{"compound": "In4AsSb3", "space_group": "Pc", "method": "PET-OMat-S (machine-learned potential)", "Hill shear modulus [GPa]": 18.33, "VRH-averaged elastic modulus E [GPa]": 47.32, "highest Gamma-point phonon wavenumber of the calculated cell [cm^-1]": 188.8, "E − E(I-42m ordering) [meV atom⁻¹]": 2.048, "Hill-averaged Poisson ratio": 0.291, "Vickers hardness H_V from an empirical formula [GPa]": 2.767}
{"compound": "Sr2HfBiO6", "space_group": "#14", "method": "SevenNet-l3i5 (machine-learned potential)", "Hill shear modulus [GPa]": 68.41, "VRH-averaged elastic modulus E [GPa]": 174.8, "Hill-averaged Poisson ratio": 0.278, "longitudinal sound speed in the polycrystalline material [km s⁻¹]": 5.508, "aggregate shear-wave velocity V_S [km s⁻¹]": 3.055, "Debye temperature derived from elastic moduli [K]": 411.5}
{"compound": "Ag5Cu2Au", "space_group": "#1", "method": "MACE-MPA-0 (machine-learned potential)", "Hill shear modulus [GPa]": 26.69, "VRH-averaged elastic modulus E [GPa]": 73.15, "highest Gamma-point phonon wavenumber of the calculated cell [cm^-1]": 174.9, "E − E(Pmm2 ordering) [meV atom⁻¹]": 10.46, "Hill-averaged Poisson ratio": 0.370, "longitudinal sound speed in the polycrystalline material [km s⁻¹]": 3.464}
{"compound": "TiZnPt10P2", "space_group": "I4/mmm", "method": "PET-MAD-S 1.6 (machine-learned potential)", "Hill shear modulus [GPa]": 71.05, "VRH-averaged elastic modulus E [GPa]": 191.1, "stiffness matrix element C11 [GPa]": 343.9, "stiffness matrix element C12 [GPa]": 118.7, "stiffness matrix element C13 [GPa]": 150.2, "stiffness matrix element C33 [GPa]": 321.0}
{"compound": "BAl4P4As", "space_group": "I-4", "method": "MACE-MPA-0 (machine-learned potential)", "Hill shear modulus [GPa]": 43.80, "VRH-averaged elastic modulus E [GPa]": 113.9, "stiffness matrix element C11 [GPa]": 142.4, "stiffness matrix element C12 [GPa]": 67.11, "stiffness matrix element C13 [GPa]": 74.48, "stiffness matrix element C33 [GPa]": 136.5}
{"compound": "C3H9Br2IO", "space_group": "#15", "method": "MACE-MPA-0 (machine-learned potential)", "Hill shear modulus [GPa]": 2.51, "VRH-averaged elastic modulus E [GPa]": 6.95, "Hill-averaged Poisson ratio": 0.385, "longitudinal sound speed in the polycrystalline material [km s⁻¹]": 2.477, "aggregate shear-wave velocity V_S [km s⁻¹]": 1.070, "Debye temperature derived from elastic moduli [K]": 141.4}
{"compound": "InSbS4", "space_group": "#2", "method": "SevenNet-l3i5 (machine-learned potential)", "Hill shear modulus [GPa]": 6.41, "VRH-averaged elastic modulus E [GPa]": 16.50, "Hill-averaged Poisson ratio": 0.288, "longitudinal sound speed in the polycrystalline material [km s⁻¹]": 2.300, "aggregate shear-wave velocity V_S [km s⁻¹]": 1.256, "Debye temperature derived from elastic moduli [K]": 142.9}
{"compound": "Mg2CdZn2Se5", "space_group": "#119", "method": "SevenNet-0 (machine-learned potential)", "Hill shear modulus [GPa]": 16.77, "VRH-averaged elastic modulus E [GPa]": 45.13, "stiffness matrix element C11 [GPa]": 77.27, "stiffness matrix element C12 [GPa]": 25.65, "stiffness matrix element C13 [GPa]": 42.04, "stiffness matrix element C33 [GPa]": 65.86}
{"compound": "CdMn3Se2Te2", "space_group": "#160", "method": "MACE-MPA-0 (machine-learned potential)", "remark": "not the ground state", "Hill shear modulus [GPa]": 13.39, "VRH-averaged elastic modulus E [GPa]": 36.09, "stiffness matrix element C11 [GPa]": 60.93, "stiffness matrix element C12 [GPa]": 31.16, "stiffness matrix element C13 [GPa]": 27.17, "stiffness matrix element C33 [GPa]": 63.07}
{"compound": "LaMgPS", "space_group": "#166", "method": "PET-MAD-S 1.6 (machine-learned potential)", "Hill shear modulus [GPa]": 26.11, "VRH-averaged elastic modulus E [GPa]": 67.85, "stiffness matrix element C11 [GPa]": 90.81, "stiffness matrix element C12 [GPa]": 46.42, "stiffness matrix element C13 [GPa]": 39.79, "stiffness matrix element C33 [GPa]": 76.95}
{"compound": "lithium hexachloroniobate", "space_group": "#148", "method": "PBEsol", "Hill shear modulus [GPa]": 10.49, "VRH-averaged elastic modulus E [GPa]": 25.23, "stiffness matrix element C11 [GPa]": 24.74, "stiffness matrix element C12 [GPa]": 4.82, "stiffness matrix element C13 [GPa]": 8.77}
{"compound": "ordered AlTe0.5Se0.5", "space_group": "#187", "method": "MACE-MPA-0+D3(BJ) (machine-learned potential)", "Hill shear modulus [GPa]": 15.29, "VRH-averaged elastic modulus E [GPa]": 38.77, "stiffness matrix element C11 [GPa]": 67.25, "stiffness matrix element C12 [GPa]": 22.07, "stiffness matrix element C13 [GPa]": 14.71, "stiffness matrix element C33 [GPa]": 31.98}
{"compound": "GeSb4Se7", "space_group": "#164", "method": "r²SCAN+rVV10", "Hill shear modulus [GPa]": 24.43, "VRH-averaged elastic modulus E [GPa]": 60.47, "stiffness matrix element C11 [GPa]": 96.74, "stiffness matrix element C12 [GPa]": 26.31, "stiffness matrix element C13 [GPa]": 21.35}
{"compound": "Ca4NiS6", "space_group": "#167", "method": "PBEsol", "Hill shear modulus [GPa]": 24.44, "VRH-averaged elastic modulus E [GPa]": 63.37, "stiffness matrix element C11 [GPa]": 87.02, "stiffness matrix element C12 [GPa]": 40.21, "stiffness matrix element C13 [GPa]": 28.89}
{"compound": "NaLi2YP2", "space_group": "P-3m1", "system": "on the lattice of NaLi2AcP2", "method": "PBEsol", "Hill shear modulus [GPa]": 24.24, "VRH-averaged elastic modulus E [GPa]": 45.36, "stiffness matrix element C11 [GPa]": 82.74, "stiffness matrix element C12 [GPa]": 7.78, "stiffness matrix element C13 [GPa]": -0.49}
{"compound": "TiTa2Mo5", "space_group": "#139", "method": "EAM (force field)", "Hill shear modulus [GPa]": 96.29, "VRH-averaged elastic modulus E [GPa]": 252.6, "stiffness matrix element C11 [GPa]": 343.8, "stiffness matrix element C12 [GPa]": 164.6, "stiffness matrix element C13 [GPa]": 166.5, "stiffness matrix element C33 [GPa]": 328.5}